| compound | symmetry | case | theory | calculated electronic band gap [eV] |
|---|---|---|---|---|
| orthorhombic Ti2N2O | Cmc2_1, #36 | - | DFT-LDA | 2.07 |
| monoclinic CuIn3 | P2_1/m, #11 | (010) surface, t_film = 11.8 Å | HSEsol | 0.00 |